CoGa2S4 in #121
functional: DFT (r2SCAN)
mean on site force constant (Co): 150 N/m
mean on site force constant (Ga): 177 N/m
mean on site force constant (S): 155 N/m

Li3CuO3 in #136
functional: DFT (r2SCAN)
mean on site force constant (Li): 87 N/m
mean on site force constant (Cu): 425 N/m
mean on site force constant (O): 206 N/m

Pd2ZrIn in Fm-3m
functional: DFT (r2SCAN)
mean on site force constant (Pd): 58 N/m
mean on site force constant (Zr): 128 N/m
mean on site force constant (In): 118 N/m

LaPdIrO6 in #163
functional: DFT (r2SCAN)
mean on site force constant (La): 114 N/m
mean on site force constant (Pd): 555 N/m
mean on site force constant (Ir): 634 N/m
mean on site force constant (O): 194 N/m